Ga3SeS (P2/m)
functional: SevenNet-0 (machine-learned potential)
remark: doubtful: it relaxed to a cell whose proportions differ from the given one's by over 8%
formation energy per atom: -0.35 eV atom⁻¹

Ga2Ge2O7 (C2/m), on the lattice of Sc2Ge2O7
functional: r2SCAN
theoretical electronic band gap: 2.32 eV

TiTa2Ru5Al2 (P4/mmm)
functional: r2SCAN
formation energy per atom: -0.71 eV atom⁻¹

Cu2Ir (Cmcm)
functional: HSE06
remark: doubtful: it includes the strain energy of another functional's geometry
formation energy per atom: 0.18 eV atom⁻¹